CaMg4Sn3 [P4/mmm, no. 123]
functional: r2SCAN+SOC
formation enthalpy: -0.35 eV/atom

NbMo15 [Pm-3m, no. 221], Nb_{Mo}× (site 4 of 4), Nb-rich limit, 32-atom supercell
functional: HSE06
remark: doubtful: it includes the strain energy of another functional's geometry
E_f: -0.47 eV

Nb12Ga6B5C [P-31m, no. 162]
functional: revTPSS
calculated band gap: 0.00 eV

Ca8AuBi5 [I-4, no. 82], C_{i}×, 28-atom supercell
functional: r2SCAN+D3(BJ)
calculated energy gap between occupied and unoccupied states: 0.217 eV

(110) Nb2MoCo surface [P4/mmm, no. 123], 6.7-Å-thick slab
functional: PBEsol
electronic DOS in a window of about ±0.2 eV centered on the Fermi energy: 1.097 states/eV per atom
spin polarization near the Fermi level: 0.97 %
maximum atom-resolved spin moment: 0.898 μB

YPSe4 [P-1, no. 2]
functional: HSE06+D3(BJ)
calculated min. direct gap: 2.081 eV

In2BiTe [Cmcm, no. 63]
functional: SG4
remark: doubtful: it includes the strain energy of another functional's geometry
formation enthalpy: -0.04 eV/atom

(001) Zr2Pd2Au surface [Cmcm, no. 63], 7.3-Å-thick slab
functional: PBEsol
electronic DOS in a window of about ±0.2 eV centered on the Fermi energy: 0.793 states/eV per atom

Mo4Se7S [R3m, no. 160]
functional: SevenNet-l3i5+D3(BJ) (machine-learned potential)
average volume per atom: 19.5 Å³ per atom

WMo3 [Pm-3n, no. 223]
functional: PBEsol
electronic DOS in a window of about ±0.4 eV centered on the Fermi energy: 0.613 states/eV per atom

ScNbP [Pnma, no. 62]
functional: vdW-DF3-opt1
remark: doubtful: it includes the strain energy of another functional's geometry
formation enthalpy: -1.12 eV/atom

Sn8As6SeS [Immm, no. 71]
functional: r²SCAN
average volume per atom: 24.2 Å³ per atom

Heusler Co2MnGa [Fm-3m], (110) surface, 6.0 Å film
functional: rSCAN
E_vac − E_F: 4.83 eV

(100) TiRh5Zn2 surface [I4/mmm, no. 139], 5.9-Å-thick slab
functional: PBEsol
surface energy σ: 2.42 J/m²

Sr8Ag [I4/mmm], (100) surface, 20.5 Å film
functional: r²SCAN
surface energy σ: 0.34 J/m²

Co3Si2Ge [P-3m1, no. 164]
functional: HSE12
calculated band gap: 0.00 eV

PbCdS2 [P1], neutral S vacancy (site 6 of 6), 24-atom cell
functional: r²SCAN
average outward breathing displacement of the defect's nearest neighbours: -0.169 angstrom
greatest distance moved by any host atom: 0.870 angstrom

NbWGe2Si2 [P4mm, no. 99], V_{Ge}× (next to 4 Ge, 1 Nb, 1 Si and 4 W), 24-atom supercell
functional: r²SCAN
average outward breathing displacement of the defect's nearest neighbours: -0.026 angstrom
greatest distance moved by any host atom: 0.192 angstrom

Y2ScAlN4 [C2/m, no. 12], Zr_{Y}, substitution level 1/8
functional: r2SCAN+SOC
substitution energy: -0.48 eV

(010) Zr2Ru3PdSi3 surface [Amm2, no. 38], 16.3-Å-thick slab
functional: r2SCAN+D3(BJ)
electronic DOS in a window of about ±0.2 eV centered on the Fermi energy: 0.511 states/eV per atom

Ti6Rh7Al16 [Fm-3m, no. 225]
functional: BEEF-vdW
formation enthalpy: -0.73 eV/atom

Ra2TeH2, thin film exposing the (101) face, slab thickness of about 8 Å, indexed in the ordered cell, H atoms nearest the surface replaced with I
functional: r²SCAN
ionization energy: 4.26 eV

(100) CoPtCu2 surface [I4/mmm, no. 139], 7.3-Å-thick slab
functional: r²SCAN
E_vac − E_F: 4.71 eV

Y2IrPt3Al4 [P-4m2, no. 115], V_{Al}× (site 2 of 3), 40-atom supercell
functional: r²SCAN
electronic DOS in a window of about ±0.4 eV centered on the Fermi energy: 0.501 states/eV per atom

NaRhS2 [P-3m1, no. 164]
functional: r²SCAN
orientationally averaged effective hole mass (harmonic average): 1.351 m_0

Mg3NbCo8 [P3m1, no. 156], Cu_{Mg} (next to 12 Co, 3 Mg and 1 Nb), substitution level 1/9
functional: PBEsol
electronic DOS in a window of about ±0.4 eV centered on the Fermi energy: 1.167 states/eV per atom
spin polarization near the Fermi level: -39.16 %
net μ_spin per cell: 24.38 μB
maximum atom-resolved spin moment: 1.341 μB

Cd3HgSe4 [Pmc21], (110) surface, 11.3 Å film
functional: HSE06
ionization energy: 6.20 eV

(100) Zn2InAl2 surface [I4/mmm, no. 139], 4.0-Å-thick slab
functional: r2SCAN+SOC
surface energy σ: 0.92 J/m²

(110) CoPt3Cu2 surface [Pmm2, no. 25], 8.7-Å-thick slab
functional: PBEsol
calculated band gap: 0.00 eV

CoAgAl2 [Fm-3m, no. 225]
functional: r²SCAN
electronic DOS in a window of about ±0.2 eV centered on the Fermi energy: 0.564 states/eV per atom
Fermi-surface average of v_F: 5.310 10⁵ m/s

Al2S3 [C2/m, no. 12], V_{Al}× (6-fold site), Al-rich limit, 60-atom supercell
functional: PBEsol
remark: doubtful
E_f: 5.83 eV

(001) K2CdSnS4 surface [I-42m, no. 121], 13.4-Å-thick slab
functional: optB88-vdW
remark: doubtful: it includes the strain energy of another functional's geometry
surface energy σ: 0.87 J/m²